Crystal, Space group, Theory, Result
lithium calcium fluoride LiCaF3, #221, DFT (LDA), E_form -3.60 eV per atom
indium copper antimonide InCu2Sb, #187, DFT-PBE, cell volume per atom 19.3 Å^3/atom
barium aluminum germanide BaAlGe, #187, PET-OMAD-S (machine-learned potential), VRH shear modulus G 34.12 GPa; VRH-averaged elastic modulus E 81.61 GPa; second-order elastic constant C11 102.7 GPa; second-order elastic constant C12 30.13 GPa; second-order elastic constant C13 20.30 GPa; second-order elastic constant C33 66.81 GPa
vanadium niobium nitride VNbN2, #187, DFT (r2SCAN), intrinsic resistivity at 300 K 22.2 uOhm cm